- tetragonal Mo3 Ru4 Ti1 (I4/mmm, No. 139): PET-OMat-S (machine-learned potential) wavenumber of the lowest-lying optical phonon at the Brillouin zone centre (negative if imaginary) 82.32 1/cm
- orthorhombic Bi1 F6 N1 S2 (Cmmm, No. 65): revPBE0 calculated lowest direct bandgap 3.695 eV